Computed values

KSnCl3 in Pnma
functional: r2SCAN+rVV10
distance between the nearest tin and chlorine atoms: 2.49 Å
distance between the nearest potassium and chlorine atoms: 3.16 Å

FeCuZn2 in R-3m
functional: r2SCAN
CIELAB lightness: 82
redness (a*): 1
CIE 1976 b* coordinate: 3
chroma in the CIE L*a*b* colour space: 4

Nb6FeSn2 in P-62m
functional: r2SCAN
g(EF): 0.62 per eV per atom

Pd4As in P-421c
functional: r2SCAN
mean atomic volume: 15.5 Å3/atom